Calculated properties

compound & system & theory & remark & result \\
\hline
Nb at the Cu/TiN coincidence phase boundary with (111) planes facing each other and N-terminated TiN & 1 solute per 0.66 nm², 4:3 surface unit cell match, twist angle 30°, TiN strain -2.4% and -2.4% & DFT-r2SCAN & not checked against measurements; an idealized interface, with no sites tried inside the TiN; may depend strongly on the coverage; the two sides sheared, so it depends on the coverage & segregation energy from a substitutional site in bulk Cu (negative if bound) (most stable site) -2.35 eV \\
S solute atom at a CSL interface of Cu(111) and Mo(110) & most open Cu lattice site, one substitutional solute per 1.11 nm² of interface, 10:8 surface-cell coincidence, 5.3° rotation between lattices, Mo strain 0.3% / -1.7% & DFT-r2SCAN & not checked against measurements; an idealized interface, with no sites tried inside the Mo & segregation energy from a substitutional site in bulk Cu (negative if bound) -0.71 eV \\
Zr at the Σ11 (332)[1-10] symmetric tilt grain boundary in fcc Cu & one solute atom per 1.20 nm² & DFT-PBEsol & the same calculation in r2SCAN missed its lab check & segregation energy from a substitutional site in bulk Cu (negative if bound) (most stable site) -0.85 eV \\
W at the coincidence interface of Cu(111) with two sheets of graphene & substituting on the most open Cu site, one solute atom per 0.66 nm², matched at 12:13 surface cells, rotated by 16.1°, graphene strained by -1.5% and -1.5% & r²SCAN+rVV10 & not checked against measurements; an idealized interface, with no sites tried inside the graphene & segregation energy from a substitutional site in bulk Cu (negative if bound) 0.55 eV \\